## InGa3BAs5 [R3m, No. 160]
MACE-MPA-0 (machine-learned potential) results
compression modulus: 65 GPa

## ordered Ag2ZnSiSe2.5S1.5 [P1, No. 1]
PBEsol results
compression modulus: 63 GPa

## Lu2ScCo3C6 [C2, No. 5]
MACE-MPA-0 (machine-learned potential) results
compression modulus: 190 GPa

## CaAg2Se2 [P-3m1]
PET-MAD-S 1.6 (machine-learned potential) results
compression modulus: 55 GPa